amorphous InGaZnO<sub>4</sub> with a low mass density of 5.24 g cm⁻³, Zn atom (neighbours O at 1.85, 1.86 and 2.00 Å; nearest metal Ga at 2.72 Å; 4.1 Å from the defect) at an O vacancy (charge +1; the missing O was bonded to 1 In, 1 Ga and 1 Zn; nearest metals In at 1.8 Å, Zn at 2.1 Å, Ga at 2.8 Å, In at 3.0 Å and Ga at 3.3 Å)
functional: r2SCAN
remark: a learned potential made the glass; this form is never the stable one in HSE06
s-orbital spin population in the atom's PAW sphere: 0.005 electrons
p contribution to the atom's net spin in its projector augmented-wave (PAW) sphere: 0.003 electrons
d-projected spin population within the atomic PAW sphere: 0.000 electrons